Calculated properties

NbAgGa2 (P4/mmm, No. 123) was studied in SCAN (remark: doubtful), where its mean carrier speed at the Fermi energy equals 6.557 10⁵ m/s.